DFT results

diamond (carbon), substitutional Rh impurity (Rh_C), charge 0, spin 1/2, about C3v symmetry, nucleus: C with 4 C at 1.52 to 1.54 Å, 3.65 Å from the atom with the most spin, mean of 3 alike
functional: HSE06
¹³C Fermi contact term a: 7.89 MHz
dipolar ¹³C hyperfine coupling constant T (A∥ = a_iso + 2T): 1.09 MHz
net unpaired spin inside the atomic Voronoi polyhedron: 0.007 electrons
PAW-sphere s spin population of the atom: 0.001 electrons
p-orbital spin population in the atom's PAW sphere: 0.004 electrons

4H-silicon carbide (P63mc), P–Be defect pair (P_C–Be_Si), 4H polytype, charge 0, spin 1/2, on the hexagonal site of Si and the quasi-cubic site of C, about C1 symmetry, nucleus: C with 1 Be at 1.81 Å and 3 Si at 1.85 to 1.86 Å, 2.95 Å from the atom with the most spin
functional: DD-PBE0 on HSE06 geometries
¹³C Fermi contact term a: 11.3 MHz
dipolar ¹³C hyperfine coupling constant T (A∥ = a_iso + 2T): 7.40 MHz
net unpaired spin inside the atomic Voronoi polyhedron: 0.070 electrons